Within B2GP-PLYP-D3(BJ)//ωB97X-D3(BJ), the gas-phase dissociative electron attachment e⁻ + Si(allyl)Me3 → Si(allyl)Me2⁻ (rearranged) + CH3 (remark: not checked against measurements) is found to have a thermochemical threshold at 0 K of 2.86 eV.

Within PBE0-D3(BJ)//ωB97X-D3(BJ), dissociative electron ionisation of an isolated WF₅(SH) molecule giving neutral WF₄(SH), F⁺ and 2 outgoing electrons (remark: not checked against measurements) is found to have a thermochemical threshold at 0 K of 21.53 eV.

the TiF⁺ + O + 2e⁻ channel in electron ionization of gaseous TiOF was studied in B2GP-PLYP-D3(BJ)//ωB97X-D3(BJ) (remark: not checked against measurements), where its thermochemical threshold at 0 K equals 13.84 eV.

the gas-phase dissociative electron attachment e⁻ + SnCl4(thf) → SnCl3(thf)⁻ (as loosely held pieces) + Cl (thf: tetrahydrofuran) was studied in B2GP-PLYP-D3(BJ)//ωB97X-D3(BJ) (remark: not checked against measurements), where its thermochemical threshold at 0 K equals -0.38 eV.

the gas-phase dissociative electron attachment e⁻ + Et2S → CH3CH2SCH2CH2 + H⁻ (parent molecule: diethyl sulfide) was studied in CCSD(T)//ωB97X-D3(BJ) (remark: not checked against measurements), where its thermochemical threshold at 0 K equals 3.53 eV.

Within PBE0-D3(BJ)//ωB97X-D3(BJ), the gas-phase dissociative ionization e⁻ + iPr-fmd → (CH3)2CHNCHN⁺ (rearranged) + iPr + 2 e⁻ (parent molecule: the neutral radical of the N,N'-diisopropylformamidinato ligand) (remark: not checked against measurements) is found to have a thermochemical threshold at 0 K of 9.50 eV.

Within r2SCAN-D4//ωB97X-D3(BJ), the gas-phase ion-pair formation e⁻ + Ta(OEt)5 → Ta(OEt)4⁺ + OEt⁻ + e⁻ (remark: not checked against measurements) is found to have a thermochemical threshold at 0 K of 7.11 eV.

Within B2GP-PLYP-D3(BJ)//ωB97X-D3(BJ), the gas-phase dissociative ionization e⁻ + Hf(NH2)(NMe2)3 → Hf(NMe2)3⁺ + NH2 + 2 e⁻ (remark: not checked against measurements) is found to have a thermochemical threshold at 0 K of 9.80 eV.

the gas-phase dissociative ionization e⁻ + SiF3(acac) → SiF3 + acac⁺ (rearranged) + 2 e⁻ (acac: acetylacetonato) was studied in PBE0-D3(BJ)//ωB97X-D3(BJ) (remark: not checked against measurements), where its thermochemical threshold at 0 K equals 12.98 eV.

the gas-phase dissociative electron attachment e⁻ + CF3COOH → CF3CO + OH⁻ (parent molecule: trifluoroacetic acid) was studied in ωB97M-V//ωB97X-D3(BJ) (remark: not checked against measurements), where its thermochemical threshold at 0 K equals 2.97 eV.

dissociative electron ionisation of an isolated FeOBr molecule giving neutral FeO, Br⁺ and 2 outgoing electrons was studied in CCSD(T)//ωB97X-D3(BJ) (remark: not checked against measurements; some of this molecule's thresholds have a large triples correction), where its thermochemical threshold at 0 K equals 15.28 eV.

the gas-phase dissociative electron attachment e⁻ + MeOCH2CH2OMe → CH3OCH2CH2OCH2⁻ + H (parent molecule: 1,2-dimethoxyethane) was studied in B2GP-PLYP-D3(BJ)//ωB97X-D3(BJ) (remark: not checked against measurements), where its thermochemical threshold at 0 K equals 3.99 eV.

Within PBE0-D3(BJ)//ωB97X-D3(BJ), the gas-phase dissociative ionization e⁻ + SiPh(OMe)3 → Si(OMe)3⁺ + Ph + 2 e⁻ (remark: not checked against measurements) is found to have a thermochemical threshold at 0 K of 10.58 eV.

the gas-phase dissociative ionization e⁻ + BH(OtBu) → BH + OtBu⁺ (rearranged) + 2 e⁻ was studied in ωB97M-V//ωB97X-D3(BJ) (remark: not checked against measurements), where its thermochemical threshold at 0 K equals 10.92 eV.

the gas-phase dissociative ionization e⁻ + SiMe2(OtBu) → SiMe2⁺ + OtBu + 2 e⁻ was studied in r2SCAN-D4//ωB97X-D3(BJ) (remark: not checked against measurements), where its thermochemical threshold at 0 K equals 11.40 eV.

Within PBE0-D3(BJ)//ωB97X-D3(BJ), the gas-phase dissociative electron attachment e⁻ + RhF2(NH2) → RhF(NH2)⁻ + F (remark: not checked against measurements; a ground state's spin is unsure) is found to have a thermochemical threshold at 0 K of 1.57 eV.

Within B2GP-PLYP-D3(BJ)//ωB97X-D3(BJ), the gas-phase dissociative electron attachment e⁻ + HfCpF2 → HfCpF + F⁻ (remark: not checked against measurements) is found to have a thermochemical threshold at 0 K of 3.44 eV.

Within ωB97M-V//ωB97X-D3(BJ), the gas-phase dissociative ionization e⁻ + Ir(C5Me5)(C2H4) → Ir(C2H4) + C5Me5⁺ + 2 e⁻ (remark: not checked against measurements) is found to have a thermochemical threshold at 0 K of 10.87 eV.

the gas-phase ion-pair formation e⁻ + MnCl(CO)5 → Mn(CO)5⁺ + Cl⁻ + e⁻ was studied in B2GP-PLYP-D3(BJ)//ωB97X-D3(BJ) (remark: not checked against measurements), where its thermochemical threshold at 0 K equals 7.46 eV.

the gas-phase dissociative electron attachment e⁻ + MeNHNH2 → CH3NNH2 + H⁻ (parent molecule: methylhydrazine) was studied in r2SCAN-D4//ωB97X-D3(BJ) (remark: not checked against measurements), where its thermochemical threshold at 0 K equals 2.38 eV.

the gas-phase dissociative electron attachment e⁻ + CHF=CH → CHF + CH⁻ (parent molecule: 2-fluorovinyl radical) was studied in ωB97M-V//ωB97X-D3(BJ) (remark: not checked against measurements), where its thermochemical threshold at 0 K equals 5.07 eV.

the electron-induced heterolytic cleavage VOCl₂ → VOCl⁺ + Cl⁻ in the gas phase was studied in r2SCAN-D4//ωB97X-D3(BJ) (remark: not checked against measurements; an electronic state is unsure), where its thermochemical threshold at 0 K equals 9.38 eV.

Within ωB97M-V//ωB97X-D3(BJ), the gas-phase dissociative electron attachment e⁻ + iPrNH2 → iPr⁻ + NH2 (parent molecule: isopropylamine) (remark: not checked against measurements) is found to have a thermochemical threshold at 0 K of 3.89 eV.

the gas-phase dissociative ionization e⁻ + AlCpH2 → AlH2 + Cp⁺ + 2 e⁻ was studied in B2GP-PLYP-D3(BJ)//ωB97X-D3(BJ) (remark: not checked against measurements), where its thermochemical threshold at 0 K equals 11.57 eV.

the gas-phase ion-pair formation e⁻ + MoCl5(NHMe) → MoCl5⁻ + NHMe⁺ (rearranged) + e⁻ was studied in r2SCAN-D4//ωB97X-D3(BJ) (remark: not checked against measurements), where its thermochemical threshold at 0 K equals 3.91 eV.

the electron-attachment-induced fragmentation of vapor-phase ReF₄ into ReF₃⁻ and neutral F was studied in ωB97M-V//ωB97X-D3(BJ) (remark: not checked against measurements), where its thermochemical threshold at 0 K equals 2.68 eV.

Within CCSD(T)//ωB97X-D3(BJ), PF₃⁻ formation via the gas-phase ion-pair process Cr(PF₃) + e → PF₃⁻ + Cr⁺ + e (remark: not checked against measurements) is found to have a thermochemical threshold at 0 K of 7.26 eV.

the gas-phase dissociative electron attachment e⁻ + MoCp2F → MoCpF + Cp⁻ was studied in r2SCAN-D4//ωB97X-D3(BJ) (remark: not checked against measurements), where its thermochemical threshold at 0 K equals 1.58 eV.

Within B2GP-PLYP-D3(BJ)//ωB97X-D3(BJ), dissociative electron ionisation of an isolated SOF₃ molecule giving neutral SF₃, O⁺ and 2 outgoing electrons (remark: not checked against measurements) is found to have a thermochemical threshold at 0 K of 17.55 eV.

the gas-phase dissociative ionization e⁻ + SnH2(PMe3) → SnH2 + PMe3⁺ + 2 e⁻ was studied in PBE0-D3(BJ)//ωB97X-D3(BJ) (remark: not checked against measurements), where its thermochemical threshold at 0 K equals 8.88 eV.

Within r2SCAN-D4//ωB97X-D3(BJ), the gas-phase ion-pair formation e⁻ + IrCl3(OH) → IrCl2(OH)⁺ + Cl⁻ + e⁻ (remark: not checked against measurements) is found to have a thermochemical threshold at 0 K of 8.04 eV.

Within r2SCAN-D4//ωB97X-D3(BJ), the electron-induced heterolytic dissociation HfCl₄(PH₃) → HfCl₄⁻ + PH₃⁺ in the gas phase (remark: not checked against measurements) is found to have a thermochemical threshold at 0 K of 8.94 eV.